Calculated properties

We ran r2SCAN+rVV10 on C13H21BrMgO in P-1 and found that its mean Bader atomic volume of magnesium is 6.4 Å³, its mean Bader atomic volume of hydrogen is 6.9 Å³, its mean Bader atomic volume of carbon is 10.2 Å³, its mean Bader atomic volume of oxygen is 13.0 Å³ and its mean Bader atomic volume of bromine is 42.0 Å³.
We ran r2SCAN+U on trigonal rubidium strontium nickel fluoride Rb3SrNi2F9 in P-3m1 and found that its Ni–F nearest-neighbor distance is 1.99 Å, its Sr–F nearest-neighbor distance is 2.35 Å and its Rb–F nearest-neighbor distance is 2.92 Å.